First-principles data

Q: What does rev-vdW-DF2 give for Ni_ad on free-standing ML 2H-MoS2 (remark: not checked against measurements)?
A: The neutral defect formation energy referenced to fcc Ni is 1.45 eV.

Q: What does r²SCAN+rVV10 give for Al0.67Sc0.33N (wurtzite), Zn content 2.08% and Si content 2.08% of cation sites (stress-free, one quasi-random Al30Sc16SiZnN48 cell)?
A: The mean Born effective charge of silicon at right angles to the c axis is 3.19 e, the mean Born dynamical charge of Si along [0001] or [001] (c axis) is 3.46 e, the mean Born effective charge of nitrogen at right angles to the c axis is -2.75 e and the mean Born dynamical charge of N along [0001] or [001] (c axis) is -2.93 e.

Task: estimate the r²SCAN+rVV10 result for polar Pca2₁ ZrO2 with cation-site fractions of 6.25% Y and 6.25% Nb (stress-free, one quasi-random Zr28Y2Nb2O64 cell, uniform polarization reversal with oxygen crossing the cation planes, through Pbcm).
Answer: mean anion displacement between the two polarization states, relative to the cations 0.703 Å and mean effective charge of an anion over its switching displacement -2.02 e

Q: What does scalar-relativistic PBE0 give for an isolated neutral Sr–Au atom pair (lowest electronic state found, head-on collision, by centre-of-mass energy) (remark: not checked against measurements)?
A: The r_min at 1 eV is 2.050 Å, the r_min at 3 eV is 1.936 Å, the r_min at 10 eV is 1.724 Å, the r_min at 30 eV is 1.480 Å, the r_min at 100 eV is 1.202 Å and the r_min at 300 eV is 0.961 Å.

Q: What does scalar-relativistic LDA give for an isolated neutral Li–Tl atom pair (lowest electronic state found, relative to the separate atoms) (remark: not checked against measurements)?
A: The interatomic potential at 0.125 Å is 9959.8 eV, the interatomic potential at 0.15 Å is 7066.2 eV, the interatomic potential at 0.2 Å is 3924.5 eV, the interatomic potential at 0.25 Å is 2425.0 eV, the interatomic potential at 0.3 Å is 1605.7 eV and the interatomic potential at 0.35 Å is 1103.8 eV.

Q: What does DFT-PBEsol give for the rock-salt TaC Σ3 (110)/(114)[1-10] asymmetric tilt grain boundary (remark: not checked against measurements)?
A: The grain-boundary energy, γGB is 1.508 J m-2.

Q: What does ωB97X-D3(BJ) give for the reactant complex of the gas-phase abstraction Pt(CH3)3Cp + OH → Pt(CH2)(CH3)2Cp + H2O (doublet)?
A: The S − S(separated reactants) at 298 K and 1 bar is -128.0 J/(mol K), the net charge of the first reactant fragment from Hirshfeld population analysis is 0.03 e and the net spin population (α − β) on the first reactant moiety is 0.04.

Q: What does ωB97M-V//ωB97X-D3(BJ) give for gaseous ZrCl3 (name: zirconium trichloride)?
A: The ΔE_relax (cation, neutral geometry → cation geometry) is -0.22 eV.

Q: What does DFT-HSE06 give for O2 on Se's site in free-standing monolayer 1T-SnSe2 (remark: a lower bound, as the guest's own compounds aren't counted; not checked against measurements)?
A: The defect formation energy in the neutral charge state, Sn-rich limit, O2 gas as the O reservoir is -2.46 eV and the defect formation energy in the neutral charge state, Se-rich limit, O2 gas as the O reservoir is -1.85 eV.

Task: estimate the DFT-HSE06 result for Si at the Al position (SiAl) in wurtzite aluminium nitride (space group P63mc, hexagonal) (charge 0, spin 1/2, about Cs symmetry, nucleus: N with 1 Si at 1.81 Å and 3 Al at 1.90 to 1.92 Å, 1.81 Å from the atom with the most spin) (remark: this charge is never the stable one).
Answer: ¹⁴N isotropic hyperfine coupling constant 37.2 MHz, dipolar hyperfine coupling T of ¹⁴N (A∥ = A_iso + 2T) 1.31 MHz, CQ(¹⁴N) 1.01 MHz, EFG asymmetry (Vxx − Vyy)/Vzz 0.46, site spin magnetisation (Voronoi-cell integration) 0.056 electrons and integrated s spin density inside the atomic PAW sphere 0.011 electrons

Q: What does ωB97M-V//ωB97X-D3(BJ) give for the reaction TiH2Cl(g) + e⁻ → TiHCl(g) + H⁻(g) (remark: not checked against measurements)?
A: The reaction threshold energy from thermochemistry at 0 K is 1.73 eV.

Q: What does DFT-r2SCAN give for Bi at the Cu/α-Al2O3 coincidence phase boundary, (111) plane of Cu against the O-terminated (0001) plane of α-Al2O3 (one solute atom per 0.72 nm², matched at 13:4 surface cells, rotated by 13.9°, Al2O3 strained by -4.2% and -4.2%) (remark: not checked against measurements; an idealized interface, with no sites tried inside the Al2O3; the host has moments that may be an artifact)?
A: The lowest segregation energy, referenced to a substitutional site in bulk Cu (negative values favour segregation) is -1.69 eV.

Task: estimate the DFT (LDA) result for polar orthorhombic (Pca21) Hf0.5Zr0.5O2 with Sc on 6.25% of the cation sites and W on 3.12% of the cation sites (stress-free, one quasi-random Zr15Hf14Sc2WO64 cell, single domain, axis 1 the long one and 3 along the polarization as counted from fluorite) (remark: not checked against measurements).
Answer: stiffness tensor element c11 399 GPa, stiffness tensor element c22 397 GPa, stiffness tensor element c33 380 GPa, stiffness tensor element c23 133 GPa, stiffness tensor element c13 125 GPa and stiffness tensor element c12 161 GPa

Task: estimate the DFT-HSE06 result for wurtzite AlN with 4.17% of the anions replaced by P (stress-free, Al48P2N46 cell).
Answer: c-axis longitudinal acoustic velocity with piezoelectric stiffening 11.06 km s⁻¹

Q: What does r²SCAN+rVV10 give for the reaction Ru(tmm)(CO)3 → Ru(tmm)(CO)2* + CO (Ru(tmm)(CO)3 = tricarbonyl(trimethylenemethane)ruthenium) on Si(100)-(2×1), with one H on each dimer atom (1.18 nm² cell)?
A: The dTS(Ru–C) of the bond cleaved in the reaction is 2.80 Å and the lower bound on the imaginary frequency of the transition state is 118 cm-1.

Q: What does transition-state theory on ωB97M-V//r²SCAN+rVV10 give for (cyclopentadienyl)tris(dimethylamido)hafnium adsorbed on a full inhibitor layer of 1,3-dimethylimidazol-2-ylidene (bound by IMe + H* → C5H9N2*; 0.7 per nm²) on a-SiO2 with a surface OH coverage of 4.1 per nm² (1.45 nm² cell) (remark: not checked against measurements; one patch of a glass that a learned potential made; the slab has a lower form; with estimated vibrations)?
A: The log10 of the first-order rate constant for molecular desorption in s⁻¹ at 150 °C is 10.9 and the log10 of the first-order rate constant for molecular desorption in s⁻¹ at 250 °C is 12.8.

Task: estimate the RPBE-D3//r²SCAN+rVV10 result for 2,2,6,6-tetramethyl-3,5-heptanedione (enol) adsorbed on hydroxylated monoclinic ZrO2(-111), with 4.5 bridging OH per nm² (coverage 0.56 per nm², intact) (remark: not checked against measurements; at best metastable, as a reacted form is lower in r2SCAN+rVV10).
Answer: adsorption energy, negative when adsorption is favourable -1.05 eV

Q: What does optB88-vdW//rev-vdW-DF2 give for Ir(acac)3 on the O-covered Ir(111) surface (O coverage 5.0 nm⁻²) (1.61 nm² cell, acac: acetylacetonate) (remark: the same calculation in rev-vdW-DF2 missed its lab check on clean surfaces)?
A: The surface binding energy of the adsorbate, Eb (negative if bound) is -1.81 eV and the change in E_ads with respect to the pristine surface (positive = less strongly bound) is 0.41 eV.

Task: estimate the rev-vdW-DF2 result for AlHCl2* dissociation to AlCl2* + H* at the (111) surface of nickel (remark: this method missed its lab check; the saddle is mainly another motion than the bond's breaking).
Answer: activation barrier relative to the adsorbed reactant 0.17 eV and transition-state energy referenced to the vapor-phase reactant -1.56 eV

Task: estimate the rev-vdW-DF2 result for cyclo[CH2CH2CH2CH2CH2] on Si-terminated IrSi(011) (axes b < a < c).
Answer: zero-point energy change on adsorption (ΔZPE) -0.02 eV, net Bader charge of the adsorbate -0.03 e, ΔΦ (after minus before adsorption) at one adsorbate per 1.57 nm² -0.21 eV and top harmonic vibrational frequency of the adsorbed species 2990 cm-1

Task: estimate the ωB97M-V/C-PCM//B3LYP-D4 result for the aqueous reaction CH3C(O)OOH + SiHF(SiH3)2 → CH3COOH + SiHF(SiH3)(OSiH3) (undissociated molecules at 1 mol/L in pure water, no explicit solvent) (remark: checked against only a few measurements).
Answer: ΔrG(25 °C) -531.2 kJ mol⁻¹

Q: What does RPBE//rev-vdW-DF2 give for AlHI2* dissociation to AlI2* + H* at the (110) surface of molybdenum (remark: no saddle, as the path falls straight to the products; a reactant or product has no intact minimum; further bonds break past the saddle)?
A: The highest energy on the proposed pathway, relative to the vapour-phase reactant is -2.67 eV.

Q: What does PBEsol on HSE06 geometries give for Fe at the Ti position (FeTi) in anatase titanium(IV) oxide (space group I41/amd, tetragonal) (charge -2, spin 2, about D2d symmetry, nucleus: Fe with 6 O at 2.04 to 2.11 Å, part of the defect and with the most spin) (remark: transition-metal guests' couplings missed their lab check; the orbital term is left out, and may be large)?
A: The isotropic ⁵⁷Fe hyperfine coupling constant A_iso is -19.5 MHz and the ⁵⁷Fe dipolar hyperfine parameter A_dip (A∥ = A_iso + 2A_dip) is 2.82 MHz.

Task: estimate the HSE06 on r²SCAN geometries result for a Zn atom (bonded to 4 O and 1 H; to 5 O without the defect; 1.82 Å from the defect) at an O vacancy holding one H (charge +1; as H on metal; the missing O was bonded to 1 In and 3 Zn; nearest metals Zn at 1.9 Å, Zn at 2.0 Å, Zn at 2.2 Å, In at 2.4 Å and Zn at 3.0 Å) in amorphous ternary oxide containing indium and zinc in a mole ratio of 1 to 1 (remark: such values missed their lab check; a learned potential made the glass).
Answer: ⁶⁷Zn quadrupolar coupling constant C_Q 12.1 MHz